- tantalum nitride (TaN) (P-62m), fluorine at an interstitial site (F_i), HF and H2 partial pressures of 1 bar each, compound formation neglected: r2SCAN+rVV10 on rescaled r2SCAN geometries (remark: not checked against measurements) log₁₀ solubility of F (F/host atomic ratio) at 100 °C -25.9, log₁₀ solubility of F (F/host atomic ratio) at 400 °C -16.8, log₁₀ solubility of F (F/host atomic ratio) at 800 °C -12.5